r2SCAN+SOC run on LaTiPt2Zn (I-4m2) (remark: doubtful: it includes the strain energy of another functional's geometry) finished: formation energy per atom = -0.93 eV/atom
PET-OMat-S (machine-learned potential) run on Mg3Zn5S8 (P3m1) finished: formation energy per atom = -1.04 eV/atom
DFT-PBEsol run on BaLaTe2 (R-3m) finished: formation energy per atom = -1.68 eV/atom
DFT (LDA) run on Ti4HfRu (P4/mmm) finished: formation energy per atom = -0.23 eV/atom
DFT (r2SCAN) run on Ca2Y2AgAuTe6 (Amm2) finished: formation energy per atom = -1.33 eV/atom
r2SCAN+SOC run on A15 Ti3Pd finished: formation energy per atom = -0.35 eV/atom
DFT (r2SCAN) run on Ag2InBSe4 (I-4) finished: formation energy per atom = -0.33 eV/atom
PET-OMat-S (machine-learned potential) run on PdSiGe (Pmn21) finished: formation energy per atom = -0.23 eV/atom
hybrid DFT (HSE06) run on Y2LaGaN (P4/mmm) (remark: doubtful: it includes the strain energy of another functional's geometry) finished: formation energy per atom = -0.99 eV/atom
PET-OMat-S (machine-learned potential) run on Nb3WMo6 (Amm2) finished: formation energy per atom = -0.09 eV/atom
r2SCAN+D3(BJ) run on KPtO6I (P312) (remark: doubtful: it includes the strain energy of another functional's geometry) finished: formation energy per atom = -0.84 eV/atom
PET-OMAD-S (machine-learned potential) run on Cu2In3 (P-3m1) finished: formation energy per atom = 0.04 eV/atom